Simulation summary

RuCoNiSi6 [P3m1], -1.5% uniaxial strain along [0001] by PBE -> a-axis lattice constant 3.858 Å, lattice parameter c 9.548 Å, density ρ 5.224 g/cc, nearest-neighbor distance averaged over all atoms 2.329 Å, shortest center-to-vertex distance in the Ru coordination polyhedron 2.398 Å, distance from Ru to its farthest first-shell neighbor 2.498 Å